Relaxed structures from a DFT study of CH3CH(CH3)OH adsorbed on Ir(111) precovered with 2.5 Me-amd per nm²

They can include metastable forms and reference structures, such as a clean host or a free molecule. Learned potentials proposed many of the starting structures, and made any amorphous part.

A slab (C19H44Ir150N8O), relaxed in rev-vdW-DF2 with the first 100 atoms held:
222
Lattice="13.643 0 0 -6.8215 11.8152 0 0 0 30" pbc="T T F"
Ir 1.364 0.788 6
Ir 4.093 0.788 6
Ir 6.821 0.788 6
Ir 9.55 0.788 6
Ir 12.279 0.788 6
Ir 0 3.151 6
Ir 2.729 3.151 6
Ir 5.457 3.151 6
Ir 8.186 3.151 6
Ir 10.914 3.151 6
Ir -1.364 5.514 6
Ir 1.364 5.514 6
Ir 4.093 5.514 6
Ir 6.822 5.514 6
Ir 9.55 5.514 6
Ir -2.729 7.877 6
Ir 0 7.877 6
Ir 2.729 7.877 6
Ir 5.457 7.877 6
Ir 8.186 7.877 6
Ir -4.093 10.24 6
Ir -1.364 10.24 6
Ir 1.364 10.24 6
Ir 4.093 10.24 6
Ir 6.822 10.24 6
Ir 0 0 8.228
Ir 2.729 0 8.228
Ir 5.457 0 8.228
Ir 8.186 0 8.228
Ir 10.914 0 8.228
Ir -1.364 2.363 8.228
Ir 1.364 2.363 8.228
Ir 4.093 2.363 8.228
Ir 6.822 2.363 8.228
Ir 9.55 2.363 8.228
Ir -2.729 4.726 8.228
Ir 0 4.726 8.228
Ir 2.729 4.726 8.228
Ir 5.457 4.726 8.228
Ir 8.186 4.726 8.228
Ir -4.093 7.089 8.228
Ir -1.364 7.089 8.228
Ir 1.364 7.089 8.228
Ir 4.093 7.089 8.228
Ir 6.821 7.089 8.228
Ir -5.457 9.452 8.228
Ir -2.729 9.452 8.228
Ir 0 9.452 8.228
Ir 2.729 9.452 8.228
Ir 5.457 9.452 8.228
Ir 0 1.575 10.456
Ir 2.729 1.575 10.456
Ir 5.457 1.575 10.456
Ir 8.186 1.575 10.456
Ir 10.914 1.575 10.456
Ir -1.364 3.938 10.456
Ir 1.364 3.938 10.456
Ir 4.093 3.938 10.456
Ir 6.822 3.938 10.456
Ir 9.55 3.938 10.456
Ir -2.729 6.301 10.456
Ir 0 6.301 10.456
Ir 2.729 6.301 10.456
Ir 5.457 6.301 10.456
Ir 8.186 6.301 10.456
Ir -4.093 8.665 10.456
Ir -1.364 8.665 10.456
Ir 1.364 8.665 10.456
Ir 4.093 8.665 10.456
Ir 6.821 8.665 10.456
Ir -5.457 11.027 10.456
Ir -2.729 11.027 10.456
Ir 0 11.027 10.456
Ir 2.729 11.027 10.456
Ir 5.457 11.027 10.456
Ir 1.364 0.788 12.684
Ir 4.093 0.788 12.684
Ir 6.821 0.788 12.684
Ir 9.55 0.788 12.684
Ir 12.279 0.788 12.684
Ir 0 3.151 12.684
Ir 2.729 3.151 12.684
Ir 5.457 3.151 12.684
Ir 8.186 3.151 12.684
Ir 10.914 3.151 12.684
Ir -1.364 5.514 12.684
Ir 1.364 5.514 12.684
Ir 4.093 5.514 12.684
Ir 6.822 5.514 12.684
Ir 9.55 5.514 12.684
Ir -2.729 7.877 12.684
Ir 0 7.877 12.684
Ir 2.729 7.877 12.684
Ir 5.457 7.877 12.684
Ir 8.186 7.877 12.684
Ir -4.093 10.24 12.684
Ir -1.364 10.24 12.684
Ir 1.364 10.24 12.684
Ir 4.093 10.24 12.684
Ir 6.822 10.24 12.684
Ir -0.002 0.017 14.912
Ir 5.458 0.022 14.911
Ir 8.19 0 14.884
Ir 10.918 0.015 14.91
Ir -1.361 2.362 14.908
Ir 1.347 2.356 14.915
Ir 4.091 2.364 14.909
Ir 6.808 2.355 14.91
Ir 9.568 2.356 14.913
Ir -2.727 4.727 14.88
Ir 0.007 4.743 14.915
Ir 2.74 4.713 14.913
Ir 5.447 4.71 14.907
Ir 8.185 4.743 14.91
Ir -1.348 7.081 14.916
Ir 1.361 7.088 14.904
Ir 4.094 7.087 14.877
Ir 6.824 7.087 14.906
Ir 9.534 7.091 14.938
Ir -2.732 9.447 14.898
Ir 0.019 9.442 14.91
Ir 2.718 9.441 14.913
Ir 5.472 9.445 14.915
Ir 8.178 9.437 14.935
Ir -4.093 11.811 14.88
Ir 2.751 6.296 17.048
Ir 5.421 6.291 17.046
Ir 2.707 1.55 17.052
Ir 8.185 1.571 17.056
Ir 1.363 3.937 17.062
Ir 6.848 3.94 17.051
Ir 9.562 3.942 17.058
Ir -1.372 3.966 17.052
Ir -2.728 6.287 17.066
Ir 4.089 8.647 17.063
Ir -4.05 8.689 17.122
Ir -1.371 8.689 17.052
Ir -5.452 11.043 17.063
Ir -2.732 11.039 17.063
Ir 0.005 11.033 17.057
Ir 2.725 11.031 17.061
Ir 5.443 11.002 17.052
Ir -0.009 1.57 17.198
Ir 5.465 1.587 17.207
Ir 10.912 1.571 17.206
Ir 4.093 3.934 17.191
Ir -0.008 6.31 17.199
Ir 8.178 6.292 17.2
Ir 1.358 8.669 17.207
Ir 6.798 8.658 17.185
N 4.189 3.796 19.249
N 7.868 6.348 19.248
N -0.188 1.594 19.256
N 11.113 1.573 19.263
N 5.364 1.769 19.264
N 0.119 6.443 19.255
N 6.826 8.441 19.277
N 1.296 8.469 19.261
H 6.646 0.127 19.421
H 1.852 1.183 19.447
H 9.064 1.209 19.425
H -1.29 4.912 19.437
H 3.523 5.771 19.415
O -4.087 8.737 19.395
H 2.007 10.423 19.446
H 9.294 4.857 19.533
H -5.071 8.903 19.455
H -3.114 10.565 19.524
H 6.132 10.389 19.566
H -1.498 8.707 19.715
C 12.285 1.677 19.901
C 4.713 2.751 19.9
C 7.108 7.248 19.861
C 0.806 7.396 19.895
C 1.042 1.633 20.042
C 3.568 4.86 20.033
C 8.386 5.228 20.031
H 4.939 9.142 19.977
C 6.014 9.397 20.031
C 6.041 0.764 20.081
C 9.895 1.532 20.069
H 7.665 4.388 20.061
C -0.527 5.406 20.056
C 1.873 9.533 20.078
C -3.348 9.7 20.187
H 1.346 2.673 20.269
H 2.528 4.605 20.314
H 0.191 4.627 20.376
H 9.627 2.529 20.469
H 2.87 9.261 20.473
H 5.325 0.106 20.604
C -2.065 9.017 20.61
H 6.713 1.226 20.828
H 9.979 0.818 20.907
H 4.142 5.097 20.945
H -1.029 5.825 20.946
H 1.215 9.803 20.924
H 0.953 1.067 20.983
H -5.134 10.637 20.987
H 8.653 5.535 21.057
H 6.326 9.463 21.088
C 6.576 6.969 21.248
H -2.292 8.122 21.212
H -1.436 9.701 21.2
H 5.555 7.362 21.343
C -4.208 10.163 21.349
C 12.283 1.911 21.398
C 4.558 2.673 21.405
H 6.542 5.892 21.443
C 1.05 7.259 21.384
H -0.492 2.506 21.703
H 11.382 2.451 21.708
H 3.612 3.125 21.726
H 1.046 6.208 21.689
H 2.023 7.685 21.655
H 4.566 1.634 21.75
H 5.375 3.201 21.926
H 12.313 0.961 21.959
H 7.191 7.439 22.034
H 0.281 7.785 21.975
H -4.471 9.317 22.006
H -3.662 10.907 21.951

A slab (C19H44Ir150N8O), relaxed in rev-vdW-DF2 with the first 100 atoms held:
222
Lattice="13.643 0 0 -6.8215 11.8152 0 0 0 30" pbc="T T F"
Ir 1.364 0.788 6
Ir 4.093 0.788 6
Ir 6.821 0.788 6
Ir 9.55 0.788 6
Ir 12.279 0.788 6
Ir 0 3.151 6
Ir 2.729 3.151 6
Ir 5.457 3.151 6
Ir 8.186 3.151 6
Ir 10.914 3.151 6
Ir -1.364 5.514 6
Ir 1.364 5.514 6
Ir 4.093 5.514 6
Ir 6.822 5.514 6
Ir 9.55 5.514 6
Ir -2.729 7.877 6
Ir 0 7.877 6
Ir 2.729 7.877 6
Ir 5.457 7.877 6
Ir 8.186 7.877 6
Ir -4.093 10.24 6
Ir -1.364 10.24 6
Ir 1.364 10.24 6
Ir 4.093 10.24 6
Ir 6.822 10.24 6
Ir 0 0 8.228
Ir 2.729 0 8.228
Ir 5.457 0 8.228
Ir 8.186 0 8.228
Ir 10.914 0 8.228
Ir -1.364 2.363 8.228
Ir 1.364 2.363 8.228
Ir 4.093 2.363 8.228
Ir 6.822 2.363 8.228
Ir 9.55 2.363 8.228
Ir -2.729 4.726 8.228
Ir 0 4.726 8.228
Ir 2.729 4.726 8.228
Ir 5.457 4.726 8.228
Ir 8.186 4.726 8.228
Ir -4.093 7.089 8.228
Ir -1.364 7.089 8.228
Ir 1.364 7.089 8.228
Ir 4.093 7.089 8.228
Ir 6.821 7.089 8.228
Ir -5.457 9.452 8.228
Ir -2.729 9.452 8.228
Ir 0 9.452 8.228
Ir 2.729 9.452 8.228
Ir 5.457 9.452 8.228
Ir 0 1.575 10.456
Ir 2.729 1.575 10.456
Ir 5.457 1.575 10.456
Ir 8.186 1.575 10.456
Ir 10.914 1.575 10.456
Ir -1.364 3.938 10.456
Ir 1.364 3.938 10.456
Ir 4.093 3.938 10.456
Ir 6.822 3.938 10.456
Ir 9.55 3.938 10.456
Ir -2.729 6.301 10.456
Ir 0 6.301 10.456
Ir 2.729 6.301 10.456
Ir 5.457 6.301 10.456
Ir 8.186 6.301 10.456
Ir -4.093 8.665 10.456
Ir -1.364 8.665 10.456
Ir 1.364 8.665 10.456
Ir 4.093 8.665 10.456
Ir 6.821 8.665 10.456
Ir -5.457 11.027 10.456
Ir -2.729 11.027 10.456
Ir 0 11.027 10.456
Ir 2.729 11.027 10.456
Ir 5.457 11.027 10.456
Ir 1.364 0.788 12.684
Ir 4.093 0.788 12.684
Ir 6.821 0.788 12.684
Ir 9.55 0.788 12.684
Ir 12.279 0.788 12.684
Ir 0 3.151 12.684
Ir 2.729 3.151 12.684
Ir 5.457 3.151 12.684
Ir 8.186 3.151 12.684
Ir 10.914 3.151 12.684
Ir -1.364 5.514 12.684
Ir 1.364 5.514 12.684
Ir 4.093 5.514 12.684
Ir 6.822 5.514 12.684
Ir 9.55 5.514 12.684
Ir -2.729 7.877 12.684
Ir 0 7.877 12.684
Ir 2.729 7.877 12.684
Ir 5.457 7.877 12.684
Ir 8.186 7.877 12.684
Ir -4.093 10.24 12.684
Ir -1.364 10.24 12.684
Ir 1.364 10.24 12.684
Ir 4.093 10.24 12.684
Ir 6.822 10.24 12.684
Ir -1.356 2.36 14.923
Ir 1.355 2.35 14.915
Ir 4.095 2.384 14.91
Ir 6.823 2.38 14.915
Ir 9.554 2.361 14.878
Ir -2.711 4.716 14.915
Ir -0.013 4.718 14.915
Ir 2.744 4.717 14.91
Ir 5.461 4.726 14.911
Ir 8.167 4.72 14.914
Ir -1.358 7.084 14.888
Ir 1.361 7.103 14.915
Ir 4.094 7.088 14.876
Ir 6.823 7.106 14.917
Ir 9.548 7.085 14.883
Ir 2.71 9.443 14.912
Ir 8.165 9.443 14.921
Ir -2.729 9.453 14.884
Ir 0 9.45 14.918
Ir 5.456 9.457 14.91
Ir -4.093 11.814 14.883
Ir -1.348 11.804 14.918
Ir 1.345 11.806 14.905
Ir 4.11 11.805 14.913
Ir 13.627 0.005 14.956
Ir 5.443 1.551 17.049
Ir 1.386 3.968 17.047
Ir 4.064 8.632 17.048
Ir 2.733 11.048 17.045
Ir 2.752 1.556 17.062
Ir 8.209 1.579 17.058
Ir 10.872 1.576 17.058
Ir 9.551 3.936 17.055
Ir -2.739 6.316 17.068
Ir -0.01 6.304 17.074
Ir 2.734 6.304 17.06
Ir 5.443 6.333 17.055
Ir 8.205 6.302 17.062
Ir -1.406 8.639 17.069
Ir -4.083 8.656 17.078
Ir -5.41 11.028 17.063
Ir -2.739 11.016 17.074
Ir 0.029 1.601 17.192
Ir -1.35 3.932 17.202
Ir 4.105 3.939 17.198
Ir 6.825 3.933 17.195
Ir 1.357 8.676 17.205
Ir 6.814 8.675 17.196
Ir 0.006 11.028 17.196
Ir 5.445 11.019 17.186
N 0.085 1.81 19.242
N 6.575 8.783 19.246
N 5.335 10.767 19.232
N 0.175 10.922 19.247
N -1.242 3.739 19.254
N 6.651 3.937 19.251
N 4.308 3.952 19.253
N 1.268 8.852 19.256
H 11.294 0.848 19.439
H 6.321 1.085 19.357
H 8.691 3.509 19.417
H 2.248 3.649 19.418
H 2.431 7.122 19.409
H -5.849 11.741 19.434
H -2.753 5.167 19.466
H 7.898 7.189 19.496
H -1.616 8.212 19.53
C -0.471 2.848 19.885
C 5.48 4.02 19.895
C 5.786 9.674 19.859
C 0.703 9.88 19.902
C 6.514 0.242 20.035
C 0.898 0.864 20.004
C 7.877 3.894 20.049
C 7.034 7.631 20.015
H -3.706 7.898 19.982
H -3.21 10.338 19.985
C 4.509 11.709 19.986
H 1.932 1.233 20.148
C 3.088 3.959 20.058
C -1.929 4.748 20.061
H 6.25 6.849 20.064
C 1.805 7.753 20.057
H 3.465 11.35 20.073
H -1.269 5.593 20.33
H 8.178 4.9 20.398
H 2.851 4.968 20.443
H 5.566 0.004 20.549
H 0.992 7.123 20.465
O -1.72 8.149 20.514
H 7.263 0.572 20.776
C -3.113 8.333 20.811
H 7.78 3.222 20.918
H 3.155 3.256 20.906
H 2.437 8.117 20.886
C -3.459 9.816 20.924
H 11.74 0.091 20.992
H 0.452 0.63 20.985
H -2.359 4.309 20.977
H 7.347 7.909 21.034
H -4.538 9.955 21.106
C 5.371 9.411 21.293
C -0.205 3.037 21.364
C 5.477 4.206 21.399
C 0.685 9.869 21.414
H 5.222 8.337 21.456
H 4.43 9.916 21.532
H 0.766 2.618 21.648
H -0.2 4.103 21.62
H 6.389 4.709 21.738
H 4.622 4.814 21.715
H 0.525 8.854 21.788
H -2.898 10.277 21.755
H 1.639 10.252 21.819
H -0.126 10.489 21.805
H 5.41 3.238 21.925
H -0.977 2.549 21.983
H -3.212 6.499 21.974
H 6.134 9.756 22.011
C -3.394 7.576 22.102
H -4.436 7.719 22.426
H -2.733 7.945 22.902

A slab (C19H44Ir150N8O), relaxed in rev-vdW-DF2 with the first 100 atoms held:
222
Lattice="13.643 0 0 -6.8215 11.8152 0 0 0 30" pbc="T T F"
Ir 1.364 0.788 6
Ir 4.093 0.788 6
Ir 6.821 0.788 6
Ir 9.55 0.788 6
Ir 12.279 0.788 6
Ir 0 3.151 6
Ir 2.729 3.151 6
Ir 5.457 3.151 6
Ir 8.186 3.151 6
Ir 10.914 3.151 6
Ir -1.364 5.514 6
Ir 1.364 5.514 6
Ir 4.093 5.514 6
Ir 6.822 5.514 6
Ir 9.55 5.514 6
Ir -2.729 7.877 6
Ir 0 7.877 6
Ir 2.729 7.877 6
Ir 5.457 7.877 6
Ir 8.186 7.877 6
Ir -4.093 10.24 6
Ir -1.364 10.24 6
Ir 1.364 10.24 6
Ir 4.093 10.24 6
Ir 6.822 10.24 6
Ir 0 0 8.228
Ir 2.729 0 8.228
Ir 5.457 0 8.228
Ir 8.186 0 8.228
Ir 10.914 0 8.228
Ir -1.364 2.363 8.228
Ir 1.364 2.363 8.228
Ir 4.093 2.363 8.228
Ir 6.822 2.363 8.228
Ir 9.55 2.363 8.228
Ir -2.729 4.726 8.228
Ir 0 4.726 8.228
Ir 2.729 4.726 8.228
Ir 5.457 4.726 8.228
Ir 8.186 4.726 8.228
Ir -4.093 7.089 8.228
Ir -1.364 7.089 8.228
Ir 1.364 7.089 8.228
Ir 4.093 7.089 8.228
Ir 6.821 7.089 8.228
Ir -5.457 9.452 8.228
Ir -2.729 9.452 8.228
Ir 0 9.452 8.228
Ir 2.729 9.452 8.228
Ir 5.457 9.452 8.228
Ir 0 1.575 10.456
Ir 2.729 1.575 10.456
Ir 5.457 1.575 10.456
Ir 8.186 1.575 10.456
Ir 10.914 1.575 10.456
Ir -1.364 3.938 10.456
Ir 1.364 3.938 10.456
Ir 4.093 3.938 10.456
Ir 6.822 3.938 10.456
Ir 9.55 3.938 10.456
Ir -2.729 6.301 10.456
Ir 0 6.301 10.456
Ir 2.729 6.301 10.456
Ir 5.457 6.301 10.456
Ir 8.186 6.301 10.456
Ir -4.093 8.665 10.456
Ir -1.364 8.665 10.456
Ir 1.364 8.665 10.456
Ir 4.093 8.665 10.456
Ir 6.821 8.665 10.456
Ir -5.457 11.027 10.456
Ir -2.729 11.027 10.456
Ir 0 11.027 10.456
Ir 2.729 11.027 10.456
Ir 5.457 11.027 10.456
Ir 1.364 0.788 12.684
Ir 4.093 0.788 12.684
Ir 6.821 0.788 12.684
Ir 9.55 0.788 12.684
Ir 12.279 0.788 12.684
Ir 0 3.151 12.684
Ir 2.729 3.151 12.684
Ir 5.457 3.151 12.684
Ir 8.186 3.151 12.684
Ir 10.914 3.151 12.684
Ir -1.364 5.514 12.684
Ir 1.364 5.514 12.684
Ir 4.093 5.514 12.684
Ir 6.822 5.514 12.684
Ir 9.55 5.514 12.684
Ir -2.729 7.877 12.684
Ir 0 7.877 12.684
Ir 2.729 7.877 12.684
Ir 5.457 7.877 12.684
Ir 8.186 7.877 12.684
Ir -4.093 10.24 12.684
Ir -1.364 10.24 12.684
Ir 1.364 10.24 12.684
Ir 4.093 10.24 12.684
Ir 6.822 10.24 12.684
Ir 0.003 0.018 14.909
Ir 6.836 2.349 14.913
Ir -1.349 2.353 14.915
Ir 1.361 2.363 14.913
Ir 4.097 2.364 14.88
Ir 9.533 2.353 14.915
Ir -2.723 4.724 14.88
Ir 0.016 4.717 14.915
Ir 2.717 4.715 14.921
Ir 5.457 4.743 14.917
Ir 8.185 4.722 14.885
Ir -4.09 7.089 14.881
Ir -1.367 7.11 14.921
Ir 1.366 7.09 14.883
Ir 4.112 7.075 14.916
Ir 6.82 7.09 14.916
Ir -0.013 9.443 14.913
Ir 5.478 9.442 14.915
Ir 8.176 9.443 14.915
Ir -2.73 9.455 14.913
Ir 2.729 9.472 14.912
Ir -4.079 11.805 14.911
Ir -1.377 11.803 14.912
Ir 1.364 11.814 14.909
Ir 4.077 11.807 14.915
Ir 0.003 11.024 17.044
Ir 2.758 1.575 17.056
Ir 5.447 1.589 17.063
Ir 10.926 1.6 17.055
Ir 4.097 3.915 17.067
Ir 6.826 3.941 17.06
Ir -1.399 3.967 17.057
Ir 9.553 3.953 17.076
Ir -2.741 6.294 17.08
Ir 0.005 6.304 17.06
Ir 2.719 6.314 17.064
Ir 8.222 6.277 17.063
Ir -4.106 8.63 17.057
Ir 1.372 8.649 17.063
Ir 4.067 8.665 17.051
Ir -5.458 11.033 17.054
Ir 5.468 11.023 17.05
Ir -0.012 1.588 17.191
Ir 8.194 1.572 17.197
Ir 1.346 3.939 17.209
Ir 5.458 6.306 17.203
Ir -1.363 8.672 17.206
Ir 6.816 8.657 17.195
Ir -2.725 11.029 17.192
Ir 2.739 11.032 17.191
N 8.196 1.325 19.245
N 0.014 1.752 19.244
N 6.793 8.475 19.249
N 2.646 11.174 19.243
N 1.193 3.776 19.268
N 5.61 6.455 19.254
N -1.391 8.908 19.259
H -5.774 10.264 19.348
N -2.651 10.885 19.25
H 3.304 0.972 19.39
H 4.582 4.637 19.422
H 8.551 5.272 19.422
H 2.294 5.548 19.424
H 0.08 7.433 19.396
H 4.125 9.709 19.44
H 5.866 11.719 19.379
H 7.349 3.22 19.454
C 8.722 0.271 19.879
C 0.556 2.784 19.902
H 10.578 3.676 19.89
C 6.235 7.447 19.901
C -2.051 9.88 19.9
C 12.88 0.783 20.014
C 7.421 2.286 20.026
H -3.172 6.174 19.971
C 7.575 9.441 20.019
C 3.302 10.135 20.035
C 3.551 0.126 20.05
C 1.729 4.869 20.079
C 5.114 5.348 20.071
C -0.615 7.962 20.061
H 6.387 1.926 20.195
H 11.895 1.196 20.306
H 2.611 9.303 20.272
O 8.589 5.425 20.401
H -5.138 8.981 20.404
H -1.259 7.202 20.54
H -4.213 11.605 20.523
H 5.95 4.81 20.553
H 0.922 5.46 20.55
H 4.232 0.501 20.835
C 10.665 4.218 20.847
C 9.968 5.572 20.759
H -0.016 8.473 20.835
H -0.226 0.441 20.915
H 2.414 4.501 20.86
H 4.416 5.694 20.85
H 7.002 9.878 20.853
H 7.901 2.528 20.988
H 3.729 10.537 20.97
H -1.905 4.354 21.06
C 8.437 0.09 21.356
C 0.45 2.801 21.413
C 6.279 7.379 21.41
C -2.115 9.854 21.412
H 7.435 0.459 21.601
H 10.217 3.606 21.649
H 1.666 10.849 21.639
H -0.544 2.477 21.741
H 6.71 6.42 21.724
H 0.628 3.794 21.832
H 5.259 7.453 21.823
H -1.995 8.839 21.801
H -3.078 10.237 21.768
H 1.189 2.111 21.855
H 6.883 8.173 21.851
H -1.324 10.483 21.855
H 9.156 0.645 21.983
H -4.091 7.32 21.978
C -3.643 6.321 22.083
H -2.611 6.431 22.449
H 9.427 5.764 22.842

A slab (C19H44Ir150N8O), relaxed in rev-vdW-DF2 with the first 100 atoms held:
222
Lattice="13.643 0 0 -6.8215 11.8152 0 0 0 30" pbc="T T F"
Ir 1.364 0.788 6
Ir 4.093 0.788 6
Ir 6.821 0.788 6
Ir 9.55 0.788 6
Ir 12.279 0.788 6
Ir 0 3.151 6
Ir 2.729 3.151 6
Ir 5.457 3.151 6
Ir 8.186 3.151 6
Ir 10.914 3.151 6
Ir -1.364 5.514 6
Ir 1.364 5.514 6
Ir 4.093 5.514 6
Ir 6.822 5.514 6
Ir 9.55 5.514 6
Ir -2.729 7.877 6
Ir 0 7.877 6
Ir 2.729 7.877 6
Ir 5.457 7.877 6
Ir 8.186 7.877 6
Ir -4.093 10.24 6
Ir -1.364 10.24 6
Ir 1.364 10.24 6
Ir 4.093 10.24 6
Ir 6.822 10.24 6
Ir 0 0 8.228
Ir 2.729 0 8.228
Ir 5.457 0 8.228
Ir 8.186 0 8.228
Ir 10.914 0 8.228
Ir -1.364 2.363 8.228
Ir 1.364 2.363 8.228
Ir 4.093 2.363 8.228
Ir 6.822 2.363 8.228
Ir 9.55 2.363 8.228
Ir -2.729 4.726 8.228
Ir 0 4.726 8.228
Ir 2.729 4.726 8.228
Ir 5.457 4.726 8.228
Ir 8.186 4.726 8.228
Ir -4.093 7.089 8.228
Ir -1.364 7.089 8.228
Ir 1.364 7.089 8.228
Ir 4.093 7.089 8.228
Ir 6.821 7.089 8.228
Ir -5.457 9.452 8.228
Ir -2.729 9.452 8.228
Ir 0 9.452 8.228
Ir 2.729 9.452 8.228
Ir 5.457 9.452 8.228
Ir 0 1.575 10.456
Ir 2.729 1.575 10.456
Ir 5.457 1.575 10.456
Ir 8.186 1.575 10.456
Ir 10.914 1.575 10.456
Ir -1.364 3.938 10.456
Ir 1.364 3.938 10.456
Ir 4.093 3.938 10.456
Ir 6.822 3.938 10.456
Ir 9.55 3.938 10.456
Ir -2.729 6.301 10.456
Ir 0 6.301 10.456
Ir 2.729 6.301 10.456
Ir 5.457 6.301 10.456
Ir 8.186 6.301 10.456
Ir -4.093 8.665 10.456
Ir -1.364 8.665 10.456
Ir 1.364 8.665 10.456
Ir 4.093 8.665 10.456
Ir 6.821 8.665 10.456
Ir -5.457 11.027 10.456
Ir -2.729 11.027 10.456
Ir 0 11.027 10.456
Ir 2.729 11.027 10.456
Ir 5.457 11.027 10.456
Ir 1.364 0.788 12.684
Ir 4.093 0.788 12.684
Ir 6.821 0.788 12.684
Ir 9.55 0.788 12.684
Ir 12.279 0.788 12.684
Ir 0 3.151 12.684
Ir 2.729 3.151 12.684
Ir 5.457 3.151 12.684
Ir 8.186 3.151 12.684
Ir 10.914 3.151 12.684
Ir -1.364 5.514 12.684
Ir 1.364 5.514 12.684
Ir 4.093 5.514 12.684
Ir 6.822 5.514 12.684
Ir 9.55 5.514 12.684
Ir -2.729 7.877 12.684
Ir 0 7.877 12.684
Ir 2.729 7.877 12.684
Ir 5.457 7.877 12.684
Ir 8.186 7.877 12.684
Ir -4.093 10.24 12.684
Ir -1.364 10.24 12.684
Ir 1.364 10.24 12.684
Ir 4.093 10.24 12.684
Ir 6.822 10.24 12.684
Ir 0.001 0.018 14.921
Ir 5.459 0.014 14.913
Ir 8.186 -0.001 14.877
Ir 10.921 0.016 14.909
Ir -1.36 2.362 14.915
Ir 1.35 2.355 14.901
Ir 4.107 2.351 14.912
Ir 6.821 2.368 14.913
Ir 9.563 2.361 14.912
Ir -2.724 4.727 14.883
Ir 0.006 4.743 14.905
Ir 2.732 4.744 14.903
Ir 5.471 4.716 14.917
Ir 8.172 4.712 14.915
Ir -4.089 7.088 14.883
Ir -1.34 7.082 14.918
Ir 6.815 7.085 14.885
Ir -2.719 9.449 14.883
Ir 0.017 9.443 14.921
Ir 2.733 9.447 14.913
Ir 5.438 9.44 14.919
Ir 8.181 9.453 14.885
Ir -4.094 11.813 14.883
Ir 1.368 7.107 14.968
Ir 4.071 7.096 14.959
Ir 8.201 1.558 17.05
Ir 1.363 3.895 17.038
Ir 4.07 3.925 17.045
Ir 2.724 11.072 17.049
Ir 2.726 1.553 17.055
Ir -1.381 3.969 17.057
Ir 9.568 3.957 17.058
Ir -2.75 6.307 17.064
Ir 5.486 6.306 17.063
Ir 8.196 6.319 17.068
Ir -4.093 8.669 17.081
Ir -1.389 8.678 17.064
Ir 6.845 8.658 17.066
Ir -5.445 11.012 17.075
Ir -2.742 11.004 17.066
Ir 0.003 11.045 17.057
Ir 5.467 11.001 17.057
Ir -0.012 1.56 17.201
Ir 5.449 1.582 17.204
Ir 10.918 1.579 17.192
Ir 6.81 3.937 17.202
Ir 2.713 6.236 17.192
Ir -0.007 6.283 17.193
Ir 1.369 8.723 17.196
Ir 4.098 8.67 17.2
N 11.084 1.543 19.245
N -0.222 1.641 19.249
N 2.514 6.007 19.235
N 0.174 6.114 19.241
N 3.916 8.822 19.246
N 1.574 8.924 19.241
N 5.527 1.749 19.256
N 6.771 3.736 19.253
H 9.034 1.909 19.425
H 8.264 5.194 19.431
H -2.14 11.657 19.428
H 1.754 2.283 19.455
H 4.585 6.173 19.451
H -1.852 6.578 19.494
H 8.518 7.695 19.537
H 5.943 8.35 19.488
H -0.499 8.745 19.455
C 12.255 1.493 19.888
C 6.091 2.781 19.897
C 1.337 5.876 19.859
C 2.751 9.037 19.869
C 9.852 1.491 20.031
C 7.479 4.741 20.049
C 3.731 5.747 19.997
C -1.059 6.029 20.023
C 5.15 8.886 20.029
C 0.357 9.15 20.015
H -5.189 10.28 20.022
C 4.862 0.725 20.059
C 0.994 1.756 20.053
H 3.92 4.66 20.097
H -1.407 4.983 20.127
H -3.268 8.727 20.132
H 5.499 9.93 20.152
H 0.164 10.232 20.155
H 9.57 0.452 20.288
H 1.405 0.766 20.315
H 3.88 1.066 20.433
H 6.815 5.56 20.38
O 8.656 7.62 20.511
H 5.484 0.409 20.915
H 7.971 4.298 20.93
C -4.066 8.648 20.901
H 9.93 2.093 20.952
H 0.823 2.336 20.974
H 3.7 6.207 21
H -0.942 6.482 21.021
H 5.044 8.412 21.018
H 0.389 8.654 21
C -4.776 9.994 21.004
C 1.32 5.408 21.301
C 2.763 9.452 21.327
H -4.078 10.783 21.328
C 12.267 1.228 21.38
C 5.935 2.877 21.402
H 2.159 4.731 21.498
H 0.395 4.867 21.523
H 1.929 10.128 21.546
H 3.693 9.973 21.578
H 11.398 0.629 21.675
H 13.169 0.674 21.666
H 4.965 2.475 21.718
H 5.998 3.916 21.74
H -5.602 9.929 21.732
H 6.718 2.303 21.927
H 12.242 2.162 21.967
H 1.393 6.25 22.01
H 2.675 8.584 22.002
H -2.968 7.235 22.121
C -3.454 8.216 22.224
H -2.706 8.948 22.568
H -4.238 8.131 22.994
